Compound, Space group, System, Functional, Result
Nb2C, P-3m1, +2.4% shear strain between [1-100] and [11-20], MS-PBEl, density of states within about 0.2 eV of the Fermi level 0.392 states/eV per atom; mean Fermi velocity 3.076 10⁵ m/s; energy relative to the unstrained cell 3.418 meV/atom; shear stress 3.238 GPa
CoFe5Rh2, I4/mmm, -2.25% equibiaxial strain in (001), rMS-RPBEl, magnetic moment 2.28 μB per atom
RhSbS, Pmn21, "+1.5% uniaxial strain along [100], other dimensions held", r²SCAN, "energy relative to the unstrained cell 2.424 meV/atom; uniaxial stress, positive in tension 2.841 GPa"
Co2Ge3Pd5Si, P3m1, -, PBEsol, theoretical band gap 0.00 eV